HfO₂ (amorphous, 6.7 surface OH per nm²), surface Hf atom (bonded to 6 O, and to N of the adsorbate; 3.0 Å below the adsorbate-free surface's top heavy atom) beside the adsorbed product of the step O-H* + Hf(NMe2)4 → O-Hf(NMe2)3* + HNMe2, coverage 0.84 per nm² by r²SCAN ΔSCF on r²SCAN+rVV10 geometries (remark: its lab check passed, but had no case like this; one small patch, and a learned potential made the glass; its calibration, in a metal, may not carry over; the product may have lower forms; less sure for a transition metal in a compound) -> Hf 4f7/2 binding energy (referenced to the vacuum level of the adsorbate-free surface, calibrated to one measured line) 21.04 eV